compound, space group, system, functional, a [Å], unit cell dimension c [Å], mean dopant–neighbour distance over the 6 closest atoms [Å], volume change per atom [%]
triiron nitride, P6322, "oxygen-on-nitrogen substitution (O_N), 1 of 6 replaced", PBEsol, 4.598, 4.263, 1.938, 0.919